Simulation summary

According to MACE-MPA-0 (machine-learned potential), NbWMn2 (#123) (P4/mmm-ordered, unlike-pair fraction 67%) has a Hill shear modulus of 81.99 GPa, a polycrystalline Young's modulus (Hill) of 222.5 GPa, a maximum zone-centre vibrational frequency of the computational cell of 270.3 1/cm, a ΔE vs. Fm-3m order of 6.523 meV/atom, a ν (Hill average) of 0.357 and a longitudinal wave velocity of the polycrystalline aggregate of 5.658 km s⁻¹.
According to PET-MAD-S 1.6 (machine-learned potential), CdSiH6 (R-3) has a Hill shear modulus of 21.42 GPa, a polycrystalline Young's modulus (Hill) of 47.94 GPa, a c<sub>11</sub> of 43.64 GPa, a c<sub>12</sub> of -6.76 GPa, a c<sub>13</sub> of 18.48 GPa and a c<sub>33</sub> of 63.97 GPa.
According to PET-OMAD-S (machine-learned potential), Au<sub>4</sub>Ag<sub>2</sub>Bi<sub>3</sub> (C2/m) (on the lattice of Au4Ag2In3) has a Hill shear modulus of 10.60 GPa, a polycrystalline Young's modulus (Hill) of 31.05 GPa, a ν (Hill average) of 0.464, a longitudinal wave velocity of the polycrystalline aggregate of 3.171 km s⁻¹, a polycrystalline shear wave velocity of 0.817 km s⁻¹ and a Debye characteristic temperature from elastic data of 104.2 K.
At the SevenNet-l3i5 (machine-learned potential) level, SrMnSn<sub>3</sub> (Pm-3m) (on the lattice of SrMnGa3) shows a Hill shear modulus of 27.27 GPa, a polycrystalline Young's modulus (Hill) of 75.27 GPa, a c<sub>11</sub> of 240.4 GPa, a c<sub>12</sub> of 36.44 GPa, a c<sub>44</sub> of 6.25 GPa and a ν (Hill average) of 0.380.